Calculated properties

TiNi3 (Pmmn, #59), at p = 10 GPa
functional: LAK
remark: doubtful: the average over energy may be far from the value at the Fermi level itself, and can even change the other way
density of states N(E) averaged over approximately EF ± 0.2 eV: 0.424 states/eV per atom

Cu2Se3 (R-3m)
functional: r2SCAN+D3(BJ)
density of states N(E) averaged over approximately EF ± 0.2 eV: 0.552 states/eV per atom

Ca4Ni4Al (C2/m, #12), (010) in-plane biaxial strain of +1.5%
functional: r2SCAN+rVV10
remark: doubtful
density of states N(E) averaged over approximately EF ± 0.2 eV: 0.497 states/eV per atom

Cu7Pb (Fm-3m, #225)
functional: LDA
density of states N(E) averaged over approximately EF ± 0.2 eV: 0.287 states/eV per atom

V5Se2 (I4/mmm, #139), strained +3% in shear between [100] and [001]
functional: rVV10
density of states N(E) averaged over approximately EF ± 0.2 eV: 1.006 states/eV per atom
energy relative to the unstrained structure: 0.401 meV/atom
shear stress: 0.317 GPa

CdIn8 (I4/mmm, #139), at p = 2 GPa
functional: SCAN+rVV10
density of states N(E) averaged over approximately EF ± 0.2 eV: 0.379 states/eV per atom

La4Au3Li (Pmm2)
functional: r²SCAN
density of states N(E) averaged over approximately EF ± 0.2 eV: 0.845 states/eV per atom

AlB2 (P6/mmm), +2% uniaxial strain along [1-100], other dimensions held
functional: MS1
density of states N(E) averaged over approximately EF ± 0.2 eV: 0.129 states/eV per atom
energy relative to the unstrained structure: 5.580 meV/atom
uniaxial stress σ (positive in tension): 10.36 GPa